DFT results

## amorphous In2O3, reaction In-O + CH3OH → In-OCH3 + H-O of one molecule with one In-O bond, at one 2.05 Å bond picked as typical, with the attacked In bonded to 6 O, and the leaving O to 3 In at angles of 102° and 130° to the bond, in the product
r2SCAN+rVV10 results
remark: a learned potential made the glass; other bonds change too; the molecule falls apart with no barrier; the attacked bond doesn't fully break
d(In–O) between the attacked and leaving atoms: 2.12 angstrom
interatomic distance from the attacked In center to the O of the reacting molecule: 2.36 angstrom
distance between the O of the molecule and the transferred H: 1.84 angstrom
d(O_leaving–H_transferred): 0.98 angstrom

## glassy InGaZnO₄, reaction In-O + NH3 → In-NH2 + H-O of one molecule with one In-O bond, one bond picked for a low TS: In–O = 2.09 Å, attacked In CN 5 (O), leaving O with 1 Zn and 2 In, angles to bond 93° and 132°, in the product
r2SCAN+rVV10 results
remark: a learned potential made the glass; other bonds change too
d(In–O) between the attacked and leaving atoms: 5.08 angstrom
interatomic distance from the attacked In center to the N of the reacting molecule: 2.13 angstrom
distance between the N of the molecule and the transferred H: 2.32 angstrom
d(O_leaving–H_transferred): 0.97 angstrom